Simulation summary

At the HSE06 on r2SCAN geometries level, an O atom (bonded to 1 In and 2 Ga; 3.01 Å from the defect) at an O vacancy (charge +2; the missing O was bonded to 1 In and 2 Ga; nearest metals In at 2.1 Å, Ga at 2.3 Å, Ga at 2.5 Å, Ga at 2.6 Å and Ga at 3.5 Å) in amorphous In-Ga-Zn-O (In:Ga:Zn = 2:3:1) (remark: such values missed their lab check; a learned potential made the glass) shows a quadrupole coupling C_Q of ¹⁷O of -4.34 MHz.
According to HSE06 on r2SCAN geometries, an In atom (neighbours O at 2.15, 2.17, 2.23 and 2.25 Å; nearest metal Ga at 2.96 Å; 3.87 Å from the defect) with the most spin in its sphere at an O vacancy holding one H (charge 0; as H on metal; the missing O was bonded to 2 In and 1 Ga; nearest metals Ga at 2.1 Å, Ga at 2.3 Å, In at 2.5 Å, In at 2.7 Å and In at 3.4 Å) in amorphous form of InGaZnO4 (remark: not checked against measurements; a learned potential made the glass; it may ionize in a larger cell; this method's Ga and In couplings were 30 to 70% too small in two measured radicals; the isotropic part lacks core polarization; this form is never the stable one in HSE06) has an isotropic ¹¹⁵In hyperfine coupling of 7473 MHz, a principal ¹¹⁵In hyperfine value (smallest in size) of 7417 MHz, a principal ¹¹⁵In hyperfine value (middle in size) of 7420 MHz and a principal ¹¹⁵In hyperfine value (largest in size) of 7581 MHz.